Calculations on an O atom (bonded to 2 Si at 1.67 to 1.68 Å and 1 Hf at 2.38 Å; 2.6 Å from the defect's centre; 1.5 Å into the amorphous SiO2 from the interface) at interstitial H (charge -1; 1.8 Å into the amorphous SiO2 from the interface) in a stack of amorphous HfO$_2$/amorphous SiO$_2$ heterostructure with hybrid DFT (HSE06) (remark: one small model of the interface) yield an IAO atomic charge of oxygen in the electronic ground state of -0.88 e.